At the r2SCAN+rVV10 level, the reaction O-H* + HfCl4 → O-HfCl3* + HCl at a full inhibitor layer of 1,3-dimethylimidazol-2-ylidene (bound by IMe + H* → C5H9N2*; 0.8 per nm²) on amorphous HfO2 surface bearing 6.7 OH groups per nm² (1.19 nm² cell) (remark: not checked against measurements; one patch of a glass that a learned potential made) shows a ΔEr for non-interacting reactants going to non-interacting products of -1.34 eV.